Task: estimate the r2SCAN result for N on As's site next to Zn on Ga's site in zinc-blende GaAs (F-43m) (in its lowest form at each charge).
Answer: defect relaxation volume in charge state -1 at EF = E_VBM -30.3 Å3, relaxation volume in charge state -1 with the Fermi level at the conduction band minimum -48.0 Å3, rate of change of the formation energy with equibiaxial tensile strain in (001), charge -1, Fermi level at the top of the valence band 157 meV/%, minimum ∂E_form/∂ε over orientations, uniaxial tension along [110] with lateral relaxation, charge state -1, Fermi level at Ev 73 meV/% and formation energy change per unit tensile strain under [110] uniaxial stress, highest value over orientations, q = -1, EF at the valence band maximum 81 meV/%

Q: What does HSE06 give for the magnesium-yttrium pair (Mg_Hf–Y_Zr) in hafnium zirconate (No. 7) (an ordered alloy, in its lowest form at each charge) (remark: not checked against measurements)?
A: The defect relaxation volume in charge state -1 at EF = E_VBM is 7.6 Å3, the relaxation volume in charge state -1 with the Fermi level at the conduction band minimum is 5.8 Å3, the rate of change of the formation energy with equibiaxial tensile strain in (001), charge -1, Fermi level at the top of the valence band is -134 meV/% and the strain derivative of the defect formation energy under uniaxial tension along [100], charge state -1, Fermi level at the VBM is 8 meV/%.

Task: estimate the DD-r²SCAN result for the nitrogen-phosphorus pair (N_O–P_Si) in zircon-type ZrSiO4 (in its lowest form at each charge) (remark: not checked against measurements).
Answer: defect relaxation volume in charge state +1 at EF = E_VBM 0.6 Å3 and relaxation volume in charge state +1 with the Fermi level at the conduction band minimum 4.9 Å3

Task: estimate the r2SCAN result for C on O's site next to La on Al's site in alpha-Al2O3 (R-3c) (in its lowest form at each charge) (remark: not checked against measurements).
Answer: relaxation volume in charge state 0 22.4 Å3, strain derivative of the formation energy in charge state 0 under tensile biaxial strain in the (001) plane -602 meV/%, rate of change of the formation energy with uniaxial-stress tensile strain along [100], q = 0, lowest value over orientations -316 meV/% and strain derivative of the defect formation energy for uniaxial stress along [100] (tensile strain positive), charge state 0, maximum over defect orientations -116 meV/%

Task: estimate the HSE06 result for the sulfur-sulfur pair (S_O–S_O) in baddeleyite-type hafnium(IV) oxide (in its lowest form at each charge) (remark: not checked against measurements).
Answer: defect relaxation volume in charge state +2 at EF = E_VBM 9.2 Å3, relaxation volume in charge state +2 with the Fermi level at the conduction band minimum 9.3 Å3, rate of change of the formation energy with equibiaxial tensile strain in (001), charge +2, Fermi level at the top of the valence band -396 meV/% and strain derivative of the defect formation energy under uniaxial tension along [100], charge state +2, Fermi level at the VBM -11 meV/%

Q: What does HSEsol give for Al on Ge's site next to interstitial H in alpha-quartz GeO2 (P3121) (in its lowest form at each charge) (remark: not checked against measurements)?
A: The relaxation volume in charge state 0 is 4.8 Å3, the strain derivative of the formation energy in charge state 0 under tensile biaxial strain in the (001) plane is -17 meV/%, the rate of change of the formation energy with uniaxial-stress tensile strain along [100], q = 0, lowest value over orientations is -25 meV/% and the strain derivative of the defect formation energy for uniaxial stress along [100] (tensile strain positive), charge state 0, maximum over defect orientations is 15 meV/%.

Q: What does HSE06 give for the beryllium-zinc pair (Be_Ga–Zn_Ga) in beta-gallium sesquioxide (in its lowest form at each charge) (remark: not checked against measurements)?
A: The relaxation volume in charge state 0 is 1.0 Å3, the strain derivative of the formation energy in charge state 0 under tensile biaxial strain in the (001) plane is -41 meV/% and the strain derivative of the defect formation energy under uniaxial tension along [100], charge state 0 is -27 meV/%.

Q: What does r2SCAN give for a bromine interstitial defect (Br_i) in titanium monoaluminide (No. 123) (most stable site, Br next to 2 Al and 4 Ti, host Al displaced off the lattice sites) (remark: run without spin, though r2SCAN would give the crystal moments; rough, from a coarse k-mesh)?
A: The V_rel is 29.9 Å3.

Q: What does r2SCAN give for the yttrium-zirconium pair (Y_Al–Zr_Al) in w-aluminium nitride (in its lowest form at each charge) (remark: not checked against measurements)?
A: The defect relaxation volume in charge state +1 at EF = E_VBM is 21.2 Å3, the relaxation volume in charge state +1 with the Fermi level at the conduction band minimum is 27.9 Å3, the rate of change of the formation energy with equibiaxial tensile strain in (001), charge +1, Fermi level at the top of the valence band is -431 meV/%, the minimum ∂E_form/∂ε over orientations, uniaxial tension along [100] with lateral relaxation, charge state +1, Fermi level at Ev is -156 meV/% and the formation energy change per unit tensile strain under [100] uniaxial stress, highest value over orientations, q = +1, EF at the valence band maximum is -153 meV/%.

Task: estimate the DD-r²SCAN result for the aluminum-phosphorus pair (Al_Si–P_Si) in sinoite (disilicon dinitride oxide) (in its lowest form at each charge) (remark: not checked against measurements).
Answer: defect relaxation volume in charge state +1 at EF = E_VBM -0.7 Å3 and relaxation volume in charge state +1 with the Fermi level at the conduction band minimum 9.4 Å3

Q: What does HSE06 give for a bismuth atom occupying an yttrium lattice site (Bi_Y) in cubic yttrium sesquioxide (No. 206) (in its lowest form at each charge) (remark: not checked against measurements)?
A: The defect relaxation volume in charge state +2 at EF = E_VBM is -2.5 Å3, the relaxation volume in charge state +2 with the Fermi level at the conduction band minimum is 6.7 Å3, the rate of change of the formation energy with equibiaxial tensile strain in (001), charge +2, Fermi level at the top of the valence band is 24 meV/%, the minimum ∂E_form/∂ε over orientations, uniaxial tension along [110] with lateral relaxation, charge state +2, Fermi level at Ev is -1 meV/% and the formation energy change per unit tensile strain under [110] uniaxial stress, highest value over orientations, q = +2, EF at the valence band maximum is 20 meV/%.

Task: estimate the PBEsol result for interstitial Co in MgO (Fm-3m) (in the lowest form on its migration path) (remark: a rival form or path lies close; not checked against measurements).
Answer: defect relaxation volume in charge state +1 at EF = E_VBM 22.7 Å3 and relaxation volume in charge state +1 with the Fermi level at the conduction band minimum 32.4 Å3

Task: estimate the r2SCAN result for Cl trapped at a vacancy of N in WN (Pm-3m) (Cl next to 4 W and 8 N) (remark: rough, from a coarse k-mesh).
Answer: V_rel 11.1 Å3

Q: What does r2SCAN give for a cobalt interstitial defect (Co_i) in monoclinic zirconium(IV) oxide (No. 14) (in the lowest form on its migration path) (remark: a rival form or path lies close; not checked against measurements)?
A: The defect relaxation volume in charge state +3 at EF = E_VBM is 6.6 Å3 and the relaxation volume in charge state +3 with the Fermi level at the conduction band minimum is 7.0 Å3.

Task: estimate the r2SCAN result for C on Si's site next to Ti on Si's site in 4H-SiC (P63mc) (in its lowest form at each charge) (remark: not checked against measurements).
Answer: defect relaxation volume in charge state -1 at EF = E_VBM -3.2 Å3, relaxation volume in charge state -1 with the Fermi level at the conduction band minimum -3.5 Å3, rate of change of the formation energy with equibiaxial tensile strain in (001), charge -1, Fermi level at the top of the valence band 45 meV/%, minimum ∂E_form/∂ε over orientations, uniaxial tension along [100] with lateral relaxation, charge state -1, Fermi level at Ev -23 meV/% and formation energy change per unit tensile strain under [100] uniaxial stress, highest value over orientations, q = -1, EF at the valence band maximum 39 meV/%

Q: What does HSE06 give for the oxygen-zinc pair (O_N–Zn_Ga) in wurtzite gallium mononitride (in its lowest form at each charge) (remark: not checked against measurements)?
A: The relaxation volume in charge state 0 is 1.7 Å3, the strain derivative of the formation energy in charge state 0 under tensile biaxial strain in the (001) plane is -38 meV/%, the rate of change of the formation energy with uniaxial-stress tensile strain along [100], q = 0, lowest value over orientations is -14 meV/% and the strain derivative of the defect formation energy for uniaxial stress along [100] (tensile strain positive), charge state 0, maximum over defect orientations is -10 meV/%.

Q: What does DD-r²SCAN give for a tungsten atom occupying a cadmium lattice site (W_Cd) in zinc-blende cadmium(II) telluride (in its lowest form at each charge) (remark: not checked against measurements)?
A: The defect relaxation volume in charge state +2 at EF = E_VBM is 6.9 Å3, the relaxation volume in charge state +2 with the Fermi level at the conduction band minimum is 33.7 Å3, the rate of change of the formation energy with equibiaxial tensile strain in (001), charge +2, Fermi level at the top of the valence band is -12 meV/% and the strain derivative of the defect formation energy under uniaxial tension along [110], charge state +2, Fermi level at the VBM is -6 meV/%.

Q: What does DD-r²SCAN give for the sulfur-sulfur pair (S_Ge–S_Ge) in diamond-cubic germanium (No. 227) (in its lowest form at each charge)?
A: The defect relaxation volume in charge state +2 at EF = E_VBM is 5.6 Å3, the relaxation volume in charge state +2 with the Fermi level at the conduction band minimum is 21.1 Å3, the rate of change of the formation energy with equibiaxial tensile strain in (001), charge +2, Fermi level at the top of the valence band is -33 meV/%, the minimum ∂E_form/∂ε over orientations, uniaxial tension along [110] with lateral relaxation, charge state +2, Fermi level at Ev is -77 meV/% and the formation energy change per unit tensile strain under [110] uniaxial stress, highest value over orientations, q = +2, EF at the valence band maximum is 45 meV/%.

Task: estimate the RPBE result for In on Pt's site next to a vacancy of Pt in Pt (Fm-3m) (in the lowest form on its migration path) (remark: the same calculation in PBEsol missed its lab check).
Answer: V_rel -2.7 Å3

Q: What does DD-r²SCAN give for the silver-silicon pair (Ag_Zn–Si_Zn) in wurtzite zinc monoxide (in its lowest form at each charge) (remark: not checked against measurements)?
A: The defect relaxation volume in charge state +2 at EF = E_VBM is 6.4 Å3, the relaxation volume in charge state +2 with the Fermi level at the conduction band minimum is 11.4 Å3, the rate of change of the formation energy with equibiaxial tensile strain in (001), charge +2, Fermi level at the top of the valence band is -166 meV/%, the minimum ∂E_form/∂ε over orientations, uniaxial tension along [100] with lateral relaxation, charge state +2, Fermi level at Ev is -67 meV/% and the formation energy change per unit tensile strain under [100] uniaxial stress, highest value over orientations, q = +2, EF at the valence band maximum is -22 meV/%.

Task: estimate the r2SCAN result for the sulfur-tin pair (S_O–Sn_Si) in alpha-quartz silicon(IV) oxide (No. 154) (in its lowest form at each charge) (remark: not checked against measurements).
Answer: defect relaxation volume in charge state -1 at EF = E_VBM 49.5 Å3 and relaxation volume in charge state -1 with the Fermi level at the conduction band minimum 34.6 Å3

Q: What does PBEsol give for a platinum interstitial defect (Pt_i) in CuAu-I ordered InGaAs2 (an ordered alloy, in the lowest form on its migration path) (remark: a rival form or path lies close; not checked against measurements)?
A: The relaxation volume in charge state 0 is 18.4 Å3.

Task: estimate the HSE06 result for a gallium interstitial defect (Ga_i) in bixbyite scandium sesquioxide (in the lowest form on its migration path) (remark: not checked against measurements).
Answer: defect relaxation volume in charge state +3 at EF = E_VBM 8.8 Å3 and relaxation volume in charge state +3 with the Fermi level at the conduction band minimum 12.7 Å3

Q: What does DD-r²SCAN give for the zinc-chromium pair (Zn_Si–Cr_i) in diamond cubic elemental silicon (No. 227) (in its lowest form at each charge)?
A: The defect relaxation volume in charge state -1 at EF = E_VBM is 8.3 Å3, the relaxation volume in charge state -1 with the Fermi level at the conduction band minimum is 11.0 Å3, the rate of change of the formation energy with equibiaxial tensile strain in (001), charge -1, Fermi level at the top of the valence band is -65 meV/%, the minimum ∂E_form/∂ε over orientations, uniaxial tension along [110] with lateral relaxation, charge state -1, Fermi level at Ev is -35 meV/% and the formation energy change per unit tensile strain under [110] uniaxial stress, highest value over orientations, q = -1, EF at the valence band maximum is -26 meV/%.

Q: What does HSE06 give for N on O's site next to Sn on In's site in bixbyite In2O3 (Ia-3) (in its lowest form at each charge) (remark: the pair may not be bound; not checked against measurements)?
A: The defect relaxation volume in charge state +2 at EF = E_VBM is 1.5 Å3, the relaxation volume in charge state +2 with the Fermi level at the conduction band minimum is 13.4 Å3, the (dE_f/dε_∥)_min over orientations, (001) biaxial strain, tension positive, q = +2, EF = E_VBM is -105 meV/%, the biaxial strain coefficient of the defect formation energy ((001) plane, tensile positive), highest value over all orientations, charge state +2, Fermi energy at the valence-band edge is 108 meV/%, the minimum ∂E_form/∂ε over orientations, uniaxial tension along [110] with lateral relaxation, charge state +2, Fermi level at Ev is -59 meV/% and the formation energy change per unit tensile strain under [110] uniaxial stress, highest value over orientations, q = +2, EF at the valence band maximum is 78 meV/%.

Q: What does r2SCAN give for I trapped at a vacancy of N in hafnium(III) nitride (No. 225) (I next to 6 Hf and 12 N) (remark: rough, from a coarse k-mesh)?
A: The V_rel is 23.9 Å3.

Task: estimate the HSE06 result for Cl on O's site next to Cl on O's site in Cu2O (Pn-3m) (in its lowest form at each charge) (remark: not checked against measurements).
Answer: defect relaxation volume in charge state -1 at EF = E_VBM -2.7 Å3 and relaxation volume in charge state -1 with the Fermi level at the conduction band minimum -6.5 Å3

Q: What does HSE06 give for a gallium-on-antimony antisite (Ga_Sb) in zinc-blende gallium(III) antimonide (in its lowest form at each charge) (remark: not checked against measurements)?
A: The defect relaxation volume in charge state -1 at EF = E_VBM is -7.8 Å3, the relaxation volume in charge state -1 with the Fermi level at the conduction band minimum is -32.3 Å3, the rate of change of the formation energy with equibiaxial tensile strain in (001), charge -1, Fermi level at the top of the valence band is 30 meV/%, the minimum ∂E_form/∂ε over orientations, uniaxial tension along [110] with lateral relaxation, charge state -1, Fermi level at Ev is -5 meV/% and the formation energy change per unit tensile strain under [110] uniaxial stress, highest value over orientations, q = -1, EF at the valence band maximum is 34 meV/%.

Task: estimate the DD-r²SCAN result for Ir on Sn's site in rutile SnO2 (P42/mnm) (in its lowest form at each charge) (remark: not checked against measurements).
Answer: defect relaxation volume in charge state +1 at EF = E_VBM -5.0 Å3 and relaxation volume in charge state +1 with the Fermi level at the conduction band minimum 3.6 Å3

Q: What does PBEsol give for Ca on In's site next to a vacancy of In in zinc-blende InP (F-43m) (in the lowest form on its migration path) (remark: the pair may not be bound; a rival form or path lies close; the same calculation in r2SCAN missed its lab check)?
A: The defect relaxation volume in charge state -4 at EF = E_VBM is -16.6 Å3 and the relaxation volume in charge state -4 with the Fermi level at the conduction band minimum is -68.0 Å3.

Task: estimate the DD-r²SCAN result for Al on Si's site next to a vacancy of O in HfSiO4 (I41/amd) (in its lowest form at each charge) (remark: not checked against measurements).
Answer: relaxation volume in charge state 0 1.5 Å3

Q: What does HSE06 give for the hafnium-vacancy pair (Hf_B–V_B) in c-boron nitride (in the lowest form on its migration path) (remark: not checked against measurements)?
A: The defect relaxation volume in charge state -2 at EF = E_VBM is 16.4 Å3 and the relaxation volume in charge state -2 with the Fermi level at the conduction band minimum is 15.3 Å3.